Computed values

Crystal  Space group  Method  Result
Hf center in a MER zeosil containing 0 Ge  -  Ours   (PBE-D3)  BE of CH<sub>3</sub>CN 101 kJ/mol; mass per unit volume 1.98 g cm⁻³; maximum free sphere diameter D<sub>f</sub> 2.5 Å
lead bromide chloride  Pnma  r2SCAN+rVV10  cell volume per atom 27.1 Å3/atom